Computed values

FeAl, (110) film, about 8 Å thick, with V for the outermost Al by PBE (remark: doubtful) -> mean density of states in a window of roughly ±0.2 eV centred on E<sub>F</sub> 0.871 states/eV per atom, electron spin polarization in an energy window around E<sub>F</sub> -11.08 %, maximum local spin moment 1.763 μB
ordered Sn<sub>0.5</sub>Si<sub>0.5</sub>, (100) slab, thickness: approx. 11 Å by LDA -> mean density of states in a window of roughly ±0.2 eV centred on E<sub>F</sub> 0.438 states/eV per atom
FeI2 (space group P-3m1), sheet, 2 layers by r2SCAN -> mean density of states in a window of roughly ±0.2 eV centred on E<sub>F</sub> 0.978 states/eV per atom, electron spin polarization in an energy window around E<sub>F</sub> -100 %, maximum local spin moment 3.569 μB
Fe<sub>2</sub>Cr, (10-10) slab, ~10 Å thick ({211} of the parent cubic lattice) by PBE (remark: doubtful) -> mean density of states in a window of roughly ±0.2 eV centred on E<sub>F</sub> 1.026 states/eV per atom, electron spin polarization in an energy window around E<sub>F</sub> 5.71 %, maximum local spin moment 2.532 μB
orthorhombic Mo<sub>4</sub>Ti (space group Fmmm), (010) slab, 6.8 Å thick layer by PBE -> mean density of states in a window of roughly ±0.2 eV centred on E<sub>F</sub> 1.209 states/eV per atom
tetragonal Zr<sub>2</sub>ScC<sub>3</sub> (space group I4/mmm), (001) slab, 13.8 Å thick layer by rev-vdW-DF2 -> mean density of states in a window of roughly ±0.2 eV centred on E<sub>F</sub> 0.435 states/eV per atom
anti-rutile dititanium nitride, (100) slab, 12.4 Å thick layer by optB86b-vdW -> mean density of states in a window of roughly ±0.2 eV centred on E<sub>F</sub> 0.894 states/eV per atom
trigonal WTiN (space group P3m1), (11-20) slab, 7.5 Å thick layer by LDA -> mean density of states in a window of roughly ±0.2 eV centred on E<sub>F</sub> 0.676 states/eV per atom
rhombohedral AgAu (space group R-3m), (11-20) slab, 8.8 Å thick layer by PBE (remark: doubtful) -> mean density of states in a window of roughly ±0.2 eV centred on E<sub>F</sub> 0.249 states/eV per atom
Al<sub>2</sub>CuAg<sub>2</sub>, (001) slab, ~9 Å slab cut parallel to {110} of the tetragonal parent structure, with Au occupying the outermost Ag sites by r2SCAN -> mean density of states in a window of roughly ±0.2 eV centred on E<sub>F</sub> 0.301 states/eV per atom
monoclinic Al<sub>2</sub>Cu<sub>2</sub>Pt (space group C2/m), (001) slab, 4.5 Å thick layer by r2SCAN (remark: doubtful) -> mean density of states in a window of roughly ±0.2 eV centred on E<sub>F</sub> 0.431 states/eV per atom
AuCuSn2 (space group P-3m1), (10-10) surface, 3.7 Å film by PBE (remark: doubtful) -> mean density of states in a window of roughly ±0.2 eV centred on E<sub>F</sub> 0.552 states/eV per atom
In (space group P63/mmc), (0001) surface, 19.4 Å film by PBEsol -> mean density of states in a window of roughly ±0.2 eV centred on E<sub>F</sub> 0.534 states/eV per atom
hexagonal RuMoN<sub>2</sub> (space group P6<sub>3</sub>/mmc), (11-20) slab, 4.3 Å thick layer by optB88-vdW -> mean density of states in a window of roughly ±0.2 eV centred on E<sub>F</sub> 0.798 states/eV per atom
rocksalt scandium(III) nitride, (110) slab, 11.1 Å thick layer by PBEsol -> mean density of states in a window of roughly ±0.2 eV centred on E<sub>F</sub> 0.075 states/eV per atom
cadmium monoxide (CdO), (110) slab, approx. thickness 14 Å, Ni instead of the outermost Cd by LDA -> mean density of states in a window of roughly ±0.2 eV centred on E<sub>F</sub> 0.340 states/eV per atom, electron spin polarization in an energy window around E<sub>F</sub> 4.48 %, maximum local spin moment 0.380 μB